{"compound": "alpha-quartz SiO2", "space_group": "P3221", "system": "+4.5% shear strain between [1-100] and [0001]", "method": "LDA", "ΔE vs. the undeformed cell [meV/atom]": 4.269, "shearing stress [GPa]": 2.494}
{"compound": "Li2O", "space_group": "P4_2/mnm", "system": "ε_biax = +2% in the (001) plane", "method": "PBEsol", "ΔE vs. the undeformed cell [meV/atom]": 2.409, "average in-plane normal stress (+ tensile, − compressive) [GPa]": 2.526}
{"compound": "Pb3SnSe3Te", "space_group": "R3m", "system": "-2% biaxial strain in the (0001) plane", "method": "r²SCAN", "ΔE vs. the undeformed cell [meV/atom]": 5.145, "average in-plane normal stress (+ tensile, − compressive) [GPa]": -1.411}
{"compound": "K2S2O5", "space_group": "P2_1/m", "system": "ε_biax = -1.5% in the (001) plane", "method": "r²SCAN", "ΔE vs. the undeformed cell [meV/atom]": 1.514, "average in-plane normal stress (+ tensile, − compressive) [GPa]": -0.926}
{"compound": "PdAl2", "space_group": "Fm-3m", "system": "+4.5% [110]/[001] shear strain", "method": "PET-MAD-S 1.6 (machine-learned potential)", "ΔE vs. the undeformed cell [meV/atom]": 3.241, "shearing stress [GPa]": 1.327}
{"compound": "MgAg2SnS4", "space_group": "P-42m", "system": "(001)-plane biaxial strain: -3%, cell clamped out of plane", "method": "PET-OMat-S (machine-learned potential)", "ΔE vs. the undeformed cell [meV/atom]": 15.94, "average in-plane normal stress (+ tensile, − compressive) [GPa]": -3.724}
{"compound": "ordered Sn0.5Ge0.5", "space_group": "Imm2", "system": "+2.25% [010]/[100] shear strain", "method": "PET-MAD-S 1.6+D3(BJ) (machine-learned potential)", "ΔE vs. the undeformed cell [meV/atom]": 0.899, "shearing stress [GPa]": 0.493}
{"compound": "orthorhombic CaGeO3 perovskite", "system": "+1% axial strain along [001] at fixed cross-section", "method": "rigid-ion Morse (force field)", "ΔE vs. the undeformed cell [meV/atom]": 1.253, "uniaxial stress (+ tensile, − compressive) [GPa]": 3.797}
{"compound": "NaGeSb", "space_group": "P6_3mc", "system": "ε_biax = +2% in the (0001) plane", "method": "HSEsol+SOC", "ΔE vs. the undeformed cell [meV/atom]": 5.840, "average in-plane normal stress (+ tensile, − compressive) [GPa]": 1.649}
{"compound": "Zr3SeS5", "space_group": "R3", "system": "ε_biax = -0.5% in the (0001) plane", "method": "LDA", "ΔE vs. the undeformed cell [meV/atom]": 0.574, "average in-plane normal stress (+ tensile, − compressive) [GPa]": -0.866}
{"compound": "NaInSnF6", "space_group": "P312", "system": "ε_biax = -0.5% in the (0001) plane", "method": "PBEsol", "ΔE vs. the undeformed cell [meV/atom]": 0.127, "average in-plane normal stress (+ tensile, − compressive) [GPa]": -0.225}
{"compound": "BiGaF6", "space_group": "R-3", "system": "ε_biax = -1% in the (11-20) plane", "method": "r²SCAN", "ΔE vs. the undeformed cell [meV/atom]": 0.606, "average in-plane normal stress (+ tensile, − compressive) [GPa]": -0.656}